1. nickel (701) surface (Fm-3m), stepped surface with (100) terraces, unreconstructed: PBEsol (remark: not checked against measurements) surface energy 2.75 J/m²; vs measured: Ni (Fm-3m): mean surface energy = 2.28 J/m² (crystal-vapor)
2. wurtzite aluminium nitride, C on the N site adjacent to C on the N site, charge +1, spin 1/2, about Cs symmetry, nucleus: C with 1 C at 1.61 Å and 4 Al at 1.87 to 2.30 Å, part of the defect and with the most spin, mean of 2 alike: r2SCAN on HSE06 geometries (remark: this charge is never the stable one; in a test radical the isotropic part was over 25% off the all-electron value) isotropic ¹³C hyperfine coupling a 38.0 MHz, axial ¹³C hyperfine coupling b (A∥ = a + 2b) 31.1 MHz
3. N₂O on Rh(111) with 1.9 preadsorbed MeCp ligands per nm², slab area 1.57 × 10⁻¹⁴ cm² per cell: RPBE//rev-vdW-DF2 (remark: the same calculation in rev-vdW-DF2 missed its lab check on clean surfaces) adsorption energy (negative if bound) 0.16 eV
4. Al3 In1 P4 (P-43m), Mg on the Al site, alloy with an ordered atomic arrangement: DD-RSH-CAM (remark: not converged with the cell's size; this method missed its lab check on levels) emission width at 300 K (electron capture at charge 0) 0.26 eV